Simulation summary

near-interfacial V_O defect with one S atom added, a-HfO₂ on a-In₂O₃, 5.4 Å into the a-HfO₂ from interface 1 / r²SCAN (remark: one site in one model; a metastable level in HSE06; the same calculation in HSE06 missed its lab check) / transition level above valence band of amorphous In2O3 (+1/0): 0.44 eV